DFT results

Compound & Case & Functional & Remark & Result \\
\hline
monoclinic HfO2 & S substitutional on O paired with a W substitutional on Hf, charge 0, spin 1, on the O site with 3 Hf at a mean 2.08 Å, about C1 symmetry, nucleus: O with 1 W at 2.10 Å and 3 Hf at 2.13 to 2.25 Å, 2.1 Å from the atom with the most spin & DD-PBE0 on HSE06 geometries & - & ¹⁷O A_iso -1.67 MHz; axial component of the ¹⁷O hyperfine tensor, (A∥ − A_iso)/2 -2.70 MHz; ¹⁷O NQCC -1.46 MHz; local spin population from Voronoi analysis 0.071 electrons \\
α-Al2O3 & F substitutional on O paired with a Ge substitutional on Al, charge +1, spin 1/2, about C1 symmetry, nucleus: O with 3 Al at 1.86 to 1.98 Å and 1 Ge at 2.09 Å, 2.09 Å from the atom with the most spin & r2SCAN on HSE06 geometries & this charge is never the stable one; in a test radical the isotropic part was over 25% off the all-electron value & ¹⁷O A_iso -59.2 MHz; axial component of the ¹⁷O hyperfine tensor, (A∥ − A_iso)/2 -13.7 MHz \\